Simulation summary

We ran rev-vdW-DF2 on RhF6(a) → RhF5(a) + F(a) on the Rh(111) surface with a preadsorbed fluorine density of 9.9 atoms/nm² (1.01 nm² cell) and found that its Rh-F distance in the transition state (breaking bond) is 2.90 Å, its magnitude of the transition state's imaginary frequency (rigid slab) is 34 cm-1, its net Bader charge on the adsorbate in the transition state is -1.12 e and its zero-point correction to the forward barrier is -0.02 eV.